First-principles data

Compound & Symmetry & Case & Functional & Result \\
\hline
NaMo3O2N2 & P21/m & (001) surface & DFT-PBEsol & surface energy γ 4.0 J/m^2 \\
La$_{18}$ThTa$_4$PoO$_{42}$ & Cm & nonmagnetic calculation & r2SCANh & volume 15 Å³ per atom \\